r²SCAN+rVV10 gives the etch step F2(g) → F (on a further Si and a further Si) + F (on its neighbour Si), with the surface's Si-Si parted (the first reaction of F2 near the Si-Si back bond of (*Si)2(*SiH)SiF) on mono-H-terminated Si(100)-(2×1) (one H bonded to each dimer atom) (1.18 nm² supercell) (remark: this method missed its lab check on barriers; another bond may react more easily; no saddle was found) a transition-state energy relative to the initial state of the path of 0.00 eV.
ωB97M-V//r²SCAN+rVV10 gives the reaction Hacac → acac* + H* (by O-H scission, opening one of the surface's Si-O bonds; Hacac = acetylacetone (enol)) on amorphous SiO2 with 4.1 OH/nm² (surface cell area 1.45 nm²) (remark: r2SCAN+rVV10 missed its lab check on barriers; one patch of a glass that a learned potential made; the slab has a lower form) an Ea from the adsorbed state of 1.42 eV and an energy of the transition state with respect to the separated reactants of 0.27 eV.